DFT results

* oxygen vacancy near the a-Al2O3/a-InGa3Zn2O8 interface, distance from interface 1 into the amorphous Al2O3: 5.2 Å: HISS (remark: one site in one model; one charge is only metastable; the same calculation in HSE06 missed its lab check) thermodynamic transition level ε(+1/0) relative to the valence band maximum of amorphous InGa3Zn2O8 4.34 eV